## Cl diffusion in the W bulk
DFT-r2SCAN results
remark: this method missed its lab check
migration barrier of the Cl_W–V_W complex: 2.94 eV
migration barrier of the Cl interstitial or interstitialcy: 0.11 eV